First-principles data

- clean Al(111) surface, surface Al atom (bonded to 6 Al, and to F of the adsorbate; 0.4 Å above the adsorbate-free surface's top heavy atom; one of 2 alike) beside reacted F2 (split into 2 × F (on Al)), coverage 0.91 per nm²: PBEsol ΔSCF on r2SCAN+rVV10 geometries (remark: its lab check passed, but had no case like this; other products may be lower) EB(Al 2p3/2) (EF = 0, calibrated to one experimental line) 72.91 eV, Al 2p3/2 relative binding energy (substrate line set to zero) 0.27 eV
- clean α-Al₂O₃(1-102) surface, surface Al atom (bonded to 5 O, and to S of the adsorbate; level with the adsorbate-free surface's top heavy atom) beside reacted H2S (split into SH (on Al) and H (on O)), coverage 0.82 per nm²: HSE06 ΔSCF on r2SCAN+rVV10 geometries (remark: its lab check passed, but had no case like this; its calibration, in a metal, may not carry over; other products may be lower) Al 2p3/2 binding energy (referenced to the vacuum level of the adsorbate-free surface, calibrated to one measured line) 78.91 eV
- bare, unpassivated (10-10) AlN, surface Al atom (bonded to 3 N, and to C of the adsorbate; level with the adsorbate-free surface's top heavy atom) beside intact adsorbed CF2, coverage 1.08 per nm²: PBEsol ΔSCF on r2SCAN+rVV10 geometries (remark: its lab check passed, but had no case like this; its calibration, in a metal, may not carry over; at best metastable, as a reacted form is lower) Al 2p3/2 binding energy (referenced to the vacuum level of the adsorbate-free surface, calibrated to one measured line) 77.48 eV
- amorphous SiO2 with 4.1 F per nm², Al atom (bonded to 3 Cl, and to O of the surface) of intact adsorbed AlCl3, coverage 0.69 per nm²: r2SCAN ΔSCF on r2SCAN+rVV10 geometries (remark: its lab check passed, but had no case like this; one small patch, and a learned potential made the glass; the surface is metastable, as it has a lower form; its calibration, in a metal, may not carry over) Al 2p3/2 binding energy (referenced to the vacuum level of the adsorbate-free surface, calibrated to one measured line) 81.01 eV